adsorbate-free Rh(111), band of the rock of CH3 bonded to two Rh (the lower in wavenumber of 2 such; one mode per cell) at the reacting site after the step AlMe3 → AlMe2* + Me*, in-plane cell area of 1.0 nm² by r2SCAN+rVV10 (remark: not checked against measurements; the product may have lower forms) → surface-normal component of the infrared intensity per cell 0.1 km/mol
atomic O adsorbed on Al-terminated γ-TiAl(110) precovered with 13.9 N per nm², in-plane cell area 1.37 nm² by RPBE//rev-vdW-DF2 (remark: the same calculation in rev-vdW-DF2 missed its lab check on clean surfaces; the surface itself rearranges; the layer rearranges into a lower form than its reference; an adsorbed state may be short-lived; the layer has a lower arrangement that the search missed; may include a further rebuilding of the surface) → formation energy w.r.t. H$_2$O(g) + H$_2$(g) -2.45 eV, E$_{ads}$ − E$_{ads}$(clean surface), positive if weaker -0.96 eV
α-cristobalite SiO$_2$(101) at a hydroxyl coverage of 4.9 nm⁻² (one OH per silanol Si), reaction O-H* + InMe2(dmp) → O-InMe(dmp)* + CH4 (first ligand exchange; dmp = 3-dimethylaminopropyl), in-plane supercell area of 1.63 nm² by RPBE//r2SCAN+rVV10 (remark: not checked against measurements) → energy change on reactant adsorption (adsorbed minus separated) 0.21 eV, ΔE from infinitely separated reactants to infinitely separated products -1.11 eV, final-state energy with the by-product desorbed, referenced to the isolated reactants (best site found) -1.02 eV, pre-desorption reaction energy E$_{rxn}$ (vs. separated reactants) -0.50 eV
the third transition state in the aqueous cleavage of the Mo-N bond of MoO2(OH)-NHMoO2OH (a cluster model of the oxidised surface of a nitride of Mo) by HO2⁻ (keeping its O-O bond), 3 further explicit waters, etchant at 1 mol/L, a path on which the metal first binds the new group; at this point: Mo-N breaks by B3LYP-D4/C-PCM → d(Mo–N) for the bond to the leaving group 3.295 angstrom, imag. freq. (abs. value) 59 cm⁻¹
diffusion of a vacant Ni site along the (101) twin boundary in NiSi of MnP type by PBEsol (remark: not checked against measurements) → defect segregation energy with respect to bulk NiSi (negative = bound) 0.01 eV
silicon and titanium co-doped tetragonal-phase HfO$_2$ (P42/nmc), at 6.25% and 6.25% of cation sites, respectively, stress-free, Hf$_{28}$Si$_2$Ti$_2$O$_{64}$ SQS supercell, one configuration by HSE06 (remark: not checked against measurements; the tetragonal cell is distorted, and is tetragonal only on average) → calculated electronic band gap (counting any defect levels) 4.75 eV
tetragonal tantalum nitride Ta$_4$N$_5$ (space group No. 87), Bi atom occupying a Ta lattice site, Δμ$_i$ ≤ 0 and vacancy E$_f$ ≥ 0 as the only bounds on the rich limits, no limits from other compounds by PBEsol on r2SCAN geometries (remark: not checked against measurements) → solution energy of Bi under Ta-rich conditions, relative to bulk Bi 7.78 eV, solution energy of Bi under N-rich conditions, relative to bulk Bi 4.95 eV
amorphous In-Zn oxide (In:Zn = 1:2), O atom (bonded to 2 In and 3 Zn; 3.73 Å from the defect) at two interstitial H from a split H2 (charge 0; as one H on metal and a hydroxyl; the metals nearest to either H are Zn at 1.6 Å, Zn at 2.4 Å, Zn at 2.4 Å, Zn at 2.5 Å and In at 2.6 Å) by r²SCAN (remark: not checked against measurements; a learned potential made the glass; with the core hole its sign may differ) → ΔE$_B$(O 1s, initial state) with respect to the pristine-film O average -0.03 eV, ΔE$_B$(O 1s, initial state) with respect to the same site in the defect-free cell 0.05 eV
(0001) surface of β-Si$_3$N$_4$ with OH and NH coverages of 6.0 and 6.0 nm⁻², ordered monolayer of the silanetriol C11H24O3Si (O-H* + R-Si(OH)3 → O-Si(OH)2R* + H2O, R = undec-10-enyl), coverage 4 molecules nm⁻², 2 per surface cell by rev-vdW-DF2 (remark: this kind of calculation missed its lab check; the silanes aren't cross-linked) → monolayer thickness d between the uppermost atoms of the uncoated substrate and of the molecules, neglecting H 14.3 angstrom
polar orthorhombic (Pca21) ZrO2 with Ba on 3.12% of the cation sites and W on 3.12% of the cation sites, stress-free, one quasi-random Zr30BaWO64 cell, single domain, axis 1 the long one and 3 along the polarization as counted from fluorite by r2SCAN+rVV10 (remark: not checked against measurements) → stiffness tensor element c$_{11}$ 308 GPa, stiffness tensor element c$_{22}$ 360 GPa, stiffness tensor element c$_{33}$ 334 GPa, stiffness tensor element c$_{23}$ 123 GPa, stiffness tensor element c$_{13}$ 86 GPa, stiffness tensor element c$_{12}$ 124 GPa
amorphous gallium-zinc oxide (2:1 Ga:Zn), Zn atom (neighbours O at 1.99, 2.02 and 2.04 Å; H at 1.71 Å; nearest metal Zn at 2.90 Å; 1.71 Å from the defect) at an O vacancy with one H 3.0 Å away (charge 0; as H on metal; the missing O was bonded to 2 Ga and 2 Zn; the metals nearest to the vacant site are Ga at 1.9 Å, Zn at 2.1 Å, Ga at 2.1 Å, Zn at 3.2 Å and Ga at 3.2 Å) by HSE06 on r2SCAN geometries (remark: a learned potential made the glass; this form is never the stable one in HSE06) → local s spin magnetization inside the PAW sphere 0.011 electrons, p-electron spin moment of the atom within its PAW sphere 0.011 electrons, on-site d spin population (PAW sphere) 0.004 electrons
one He atom on free-standing monolayer h-BN with a divacancy, in its physisorption well by r2SCAN+rVV10 → magnetic moment from the integrated net spin density 0.00 Bohr magnetons
amorphous Zn2SiO4, reaction Si-O + NH3 → Si-NH2 + H-O of one molecule with one Si-O bond, at one 1.63 Å bond picked for a low transition state, with the attacked Si bonded to 4 O, and the leaving O to 1 Si and 2 Zn at angles of 112° and 141° to the bond by PBE0-D3(BJ) on r2SCAN+rVV10 geometries (remark: a learned potential made the glass; the attacked bond doesn't fully break) → calculated Γ-point band gap of the cell at the transition state 4.03 eV, calculated band gap E$_g$ of the simulation cell (Γ point, product) 4.92 eV
tetragonal NbAl$_3$ (niobium trialuminide) (space group No. 139), D0_22, constant P = 8 GPa, tension ∥ [001], other stress components relaxed, stress and strain relative to the hydrostatically compressed cell by r²SCAN (remark: past the first instability in r2SCAN) → minimum eigenvalue of the acoustic tensor at 20% tensile strain 20.8 GPa, minimum eigenvalue of the acoustic tensor at 22.5% tensile strain 14.2 GPa
corundum (alumina), defect pair of an Y atom occupying an Al lattice site and a C atom occupying an Al lattice site, net charge -1 e by r²SCAN (remark: such values missed their lab check, which had only other elements) → initial-state Al 2p core-level binding energy shift relative to the pristine crystal for an atom 3.0 Å from the defect center -1.15 eV, initial-state Al 2p core-level binding energy shift relative to the pristine crystal for an atom 3.4 Å from the defect center -0.32 eV, initial-state Al 2p core-level binding energy shift relative to the pristine crystal for an atom 3.6 Å from the defect center -1.00 eV
adsorbate-free Ru(0001), surface Ru atom (bonded to 9 Ru, and to N of the adsorbate; level with the adsorbate-free surface's top heavy atom; one of 2 alike) beside the adsorbed product of the step SiMe3(NMe2) → SiMe3* + NMe2*, θ = 0.99 nm⁻² by r2SCAN+rVV10 (remark: the product may have lower forms) → shortest Ru-Ru bond distance 2.56 angstrom, upper end of the Ru–Ru bond-length range 2.77 angstrom, r(Ru_surf–N_ads) 2.15 angstrom
Si$_{0.5}$Ge$_{0.5}$(100)-2×1 with 1 ML of Cl (one on every dimer atom), surface Si atom (bonded to Cl, Si and 2 Ge, and to N of the adsorbate; 1.7 Å below the adsorbate-free surface's top heavy atom) beside intact adsorbed Hf(NMe2)4, θ = 0.82 nm⁻² by r2SCAN on r2SCAN+rVV10 geometries (remark: one random arrangement of the alloy; at best metastable, as a reacted form is lower; less sure, as electrons probably drifted into a level that the hole pulls down) → Bader charge of Si with the core hole (hole charge included) 0.24 e
slab model of the orthorhombic Pca21 ZrO$_2$ (010) surface (free-standing, 6 cation layers), polar axis along c, 2 H$_2$O adsorbed on each surface per 27 Å² cell by PBEsol on r2SCAN+rVV10 geometries (remark: the same calculation in r2SCAN+rVV10 missed its lab check; the bare film is only metastable) → binding energy per adsorbed H$_2$O relative to the pristine film (negative for favorable binding) -1.576 eV
W(CO)$_6$ adsorbate on the (110) face of fluorinated rutile SnO$_2$, 4.7 terminal F/nm² and 4.7 bridging F/nm², undissociated, 0.78 molecules/nm² by HSE06-D3//r2SCAN+rVV10 (remark: not checked against measurements; the program warned about an electronic state; the gap nearly closes, so it's sensitive to the cell and method; depends on the slab's thickness) → energy of adsorption, negative when adsorption is favorable -0.68 eV
the aqueous equilibrium [Y(SO4)(H2O)7]⁺ ⇌ [Y(SO4)(OH)(H2O)6] + H⁺, ligand, in any protonation state: sulfate by r2SCAN-D4/SMD//B3LYP-D4 with 12 explicit outer waters (remark: the same calculation in ωB97M-V/SMD missed its lab check; the method's mean absolute error on like measurements is 2.6 log units) → pK_a at 25 °C 4.4
β-Mo$_2$N (001), clean surface, etch step *NH2 + *NH → *N + NH3(g) (NH3 forming from NH2 and a neighbouring NH; once the site has reacted with 3 HCl), surface area of 1.44 nm² per cell by r2SCAN+rVV10 (remark: not checked against measurements; its electronic state is in doubt; r2SCAN+rVV10's magnetism here may be an artefact; the surface is metastable, as it has a lower form) → desorption energy of the product molecule 1.59 eV
4H-SiC(0001):H (1 H per top Si), etch step (*C)3Si• + CF4(g) → (*C)3SiF + CF3(g) (the dangling bond taking F from CF4), simulation cell of 0.98 nm² by rev-vdW-DF2//r2SCAN+rVV10 (remark: r2SCAN+rVV10 missed its lab check on barriers; on the hexagonally stacked one of this polytype's two terraces; semilocal DFT tends to lower or remove radicals' barriers) → ΔE‡ relative to the adsorbed reactants 0.86 eV, relative TS energy (separated reactants = 0) 0.73 eV, reverse barrier height measured from the adsorbed product state 1.88 eV
amorphous gallium-zinc oxide (1:5 Ga:Zn), Zn atom (bonded to 4 O; 3.55 Å from the defect) at an O vacancy (charge +2; the missing O was bonded to 1 Ga and 2 Zn; nearest metals Ga at 1.8 Å, Zn at 2.1 Å, Zn at 2.5 Å, Zn at 3.2 Å and Zn at 3.6 Å) by LAK on r2SCAN geometries (remark: such values missed their lab check; a learned potential made the glass) → zinc-67 quadrupolar coupling C_Q 19.3 MHz
gaseous ReF, name: rhenium monofluoride by binary-encounter-Bethe (BEB) theory on G0W0 levels//ωB97X-D3(BJ) (remark: not checked against measurements; a ground state's spin is unsure) → peak electron-impact TICS 7.60 Å², position of the maximum in the electron ionisation cross-section 71 eV
the reaction Ti(C6H6)2* → Ti(cyclo[CCHCHCHCHCH])(C6H6)* + H* on Si-terminated C54-TiSi2(111) precovered with 1.7 C6H6 per nm², 1.82 nm² cell by harmonic transition-state theory on optB88-vdW//rev-vdW-DF2 (remark: the same calculation in rev-vdW-DF2 missed its lab check on clean surfaces' barriers; the barrier may be too low, as DFT didn't follow the whole path; may be too fast, as any rise to the separated fragments isn't counted) → log10 of the rate constant of the forward reaction in s⁻¹ at 200 °C 6.2, log10 of the rate constant of the forward reaction in s⁻¹ at 300 °C 7.2, log10 of the rate constant of the forward reaction in s⁻¹ at 400 °C 8.0
TiN (titanium nitride) (space group No. 225), ordered alloy formed by replacing 1 out of every 8 Ti atoms with Cu, neutral Ti$_7$CuN$_8$ supercell, space group R3m by r²SCAN → average lattice parameter a referred to the host unit cell 4.241 angstrom, average unit-cell angle α referred to the host lattice 90.05 degrees, mean host-cell angle β 90.05 degrees, γ, host cell mean 89.95 degrees
amorphous gallium-zinc oxide (5:1 Ga:Zn), Ga atom (bonded to 4 O; 3.70 Å from the defect) at interstitial H (charge -1; as a hydroxyl; nearest metals Ga at 2.4 Å, Ga at 2.5 Å, Ga at 2.6 Å, Ga at 2.6 Å and Ga at 2.9 Å) by LAK on r2SCAN geometries (remark: such values missed their lab check; a learned potential made the glass; metals trap two of the electrons; includes a lasting rearrangement of the glass) → C_Q (e²qQ/h) of ⁷¹Ga 22.1 MHz
amorphous indium-gallium oxide (1:5 In:Ga), O atom (neighbours Ga at 1.94 Å (which has 3 O), Ga at 1.94 Å (5 O), In at 2.12 Å (6 O); 3.54 Å from the defect) at an O vacancy (charge 0; the missing O was bonded to 3 Ga; nearest metals Ga at 1.9 Å, Ga at 2.2 Å, Ga at 2.4 Å, Ga at 2.6 Å and Ga at 3.9 Å), broadening of 1 eV, energy axis shifted so the ZnO peak matches experiment by LAK with a full core hole on r2SCAN geometries (remark: not checked against measurements; a learned potential made the glass) → cross section at the 1st of 3 maxima in the O K-edge NEXAFS spectrum 0.83 Mb, O K-edge absorption cross section at the 2nd of 3 peaks 0.74 Mb, O K-edge XANES intensity at the top of peak 3 of 3 (as a cross section) 0.85 Mb
V_Si defect in the near-interface region of SiO$_2$-on-Si$_{0.75}$Ge$_{0.25}$(001) with Si$_{0.75}$Ge$_{0.25}$ pseudomorphically strained to Si, 3.5 Å deep in Si$_{0.75}$Ge$_{0.25}$ from interface 1, site coordinated by 1 Ge and 3 Si by r²SCAN (remark: one site in one model; a nearby site is lower; a lower state of another sort isn't counted; includes a wider rearrangement of the stack; not converged with the cell's size; the same calculation in HSE06 missed its lab check) → (0/-1) charge transition level above the VBM of Si$_{0.75}$Ge$_{0.25}$ 0.24 eV, (-1/-2) charge transition level above the VBM of Si$_{0.75}$Ge$_{0.25}$ 0.55 eV
B-O bond cleavage in B(OH)$_2$-OSi(OH)$_3$ (a borosilicate glass cluster model) by H$_3$PO$_4$ with H$_3$O⁺ in aqueous solution, 3 extra explicit H2O, [preassociated etchant] = 1 M, associative mechanism by r2SCAN-D4/SMD//B3LYP-D4 (remark: this method missed its lab check; the change with temperature is unreliable) → log10 of the pseudo-first-order Eyring rate constant per bond in s⁻¹ at 80 °C and 1 mol/L preassociated etchant 2.5, log10 of the pseudo-first-order Eyring rate constant per bond in s⁻¹ at 160 °C and 1 mol/L preassociated etchant 2.3
amorphous gallium-zinc oxide (1:2 Ga:Zn), O atom (neighbours Ga at 1.82 Å (which has 4 O), Zn at 1.93 Å (4 O), Zn at 2.10 Å (5 O); 2.74 Å from the defect) at interstitial H (charge -1; as H on metal; nearest metals Zn at 1.6 Å, Zn at 1.7 Å, Zn at 2.9 Å, Zn at 3.1 Å and Ga at 3.2 Å) by LAK on r2SCAN geometries (remark: such values missed their lab check; a learned potential made the glass; usually not the lowest form at this charge) → C_Q (e²qQ/h) of ¹⁷O 4.51 MHz, η (EFG) 0.40
B1 magnesium oxide, defect pair of a N atom occupying an O lattice site and a Ga atom occupying a Mg lattice site, charge +1, spin 1/2, about C2v symmetry, nucleus: Mg with 5 O at 2.04 to 2.13 Å and 1 N at 2.17 Å, 2.17 Å from the atom with the most spin, mean of 4 alike by PBEsol on HSE06 geometries (remark: the sign means little, as η is near 1) → ²⁵Mg nuclear quadrupole coupling constant -1.53 MHz